{"compound": "ZnEt2 adsorbed on AlN(0001), with OH on three in four of the top Al atoms and H2O on the rest", "system": "coverage 1.00 per nm², intact", "method": "r²SCAN+rVV10", "remark": "the slab has an unscreened polarization field; the surface is metastable, as it has a lower form", "shortest bond from adsorbate Zn to surface O [Å]": 2.13, "largest change in Zn-C bond length on adsorption [Å]": 0.105}